We ran HSE06 on Br on O's site in bixbyite In2O3 (Ia-3) (charge +2, spin 1/2, about C1 symmetry, nucleus: In with 6 O at 2.11 to 2.27 Å, 2.27 Å from the atom with the most spin) (remark: the isotropic part lacks core polarization) and found that its isotropic ¹¹⁵In hyperfine coupling a is -67.4 MHz and its axial ¹¹⁵In hyperfine coupling b (A∥ = a + 2b) is -2.18 MHz.
When the Al interstitial (Alᵢ) in ZrSiO₄ (zirconium(IV) silicate) (#141) (μi = μi(pure element) for every species) is calculated with r2SCAN with HSE06 band edges (remark: a lower state may be missing; an unsure finite-size correction; not checked against measurements), the formation energy with Fermi level in mid gap is -0.15 eV and the most stable charge with Fermi level in mid gap is 3 e.
When aqueous Si-C bond breaking by two HF etchant molecules in the Si(OH)₂F-CH₃ cluster model of low-k carbon-doped oxide (explicit solvation by 3 extra waters, 1 molar etchant in preassociated form, associative channel) is calculated with PBE0-D3(BJ)/SMD//B3LYP-D4 (remark: this method missed its lab check; B3LYP-D4 and ωB97M-V disagree, so the saddle may be misplaced), the Gibbs energy barrier at 25 °C (largest rise from the reactants or any minimum reached first) is 144.5 kJ/mol and the log10 of the Eyring rate per bond in s⁻¹ (25 °C, 1 mol/L of preassociated etchant) is -12.5.
When N solute at the Σ17(410)[001] STGB in fcc Cu (areal solute density 1.26 atoms/nm²) is calculated with r²SCAN (remark: this method missed its lab check), the segregation energy from its most stable site in bulk Cu (negative if bound) (most stable site) is -1.07 eV.
When an O atom (bonded to 1 In and 2 Ga; to 2 In and 2 Ga without the defect; 3.31 Å from the defect) at an O vacancy (charge +2; the missing O was bonded to 3 Ga; nearest metals Ga at 1.6 Å, Ga at 2.1 Å, Ga at 2.7 Å, Ga at 2.7 Å and In at 3.2 Å) in amorphous InGaZnO₄ generated with a cooling rate of 3 K/ps is calculated with r²SCAN (remark: not checked against measurements; a learned potential made the glass; includes a lasting rearrangement of the glass; without the cell's charged background, about 0.2 eV higher per unit of positive charge; with the core hole its sign may differ), the initial-state O 1s binding-energy shift (relative to its element's mean in the defect-free film) is 0.66 eV and the initial-state O 1s binding-energy shift (relative to the same atom without the defect) is -0.06 eV.
We ran CCSD(T)//ωB97X-D3(BJ) on gaseous Si(iBu)F3 (name: trifluoro(isobutyl)silane) (remark: not checked against measurements) and found that its vertical ionization energy is 11.66 eV and its adiabatic ionization energy is 10.53 eV.
We ran r2SCAN+rVV10 on the band of the O-H stretch of OH bonded to Hf (one mode per cell) at the reacting site before the step OH* + MeSO3H → O3SMe* + H2O on hydroxylated m-HfO₂(1̄11) surface (OH coverage: 2.3 nm⁻² terminal, 2.3 nm⁻² bridging) (supercell cross-section 1.3 nm²) (remark: not checked against measurements) and found that its infrared intensity (per cell, field normal to the surface) is 13 km/mol.
When the gas-phase dissociative electron attachment e⁻ + WCl5(thf) → WCl4(thf)⁻ + Cl (thf: tetrahydrofuran) is calculated with ωB97M-V//ωB97X-D3(BJ) (remark: not checked against measurements; far from the other functionals), the thermochemical threshold energy at 0 K is 0.64 eV.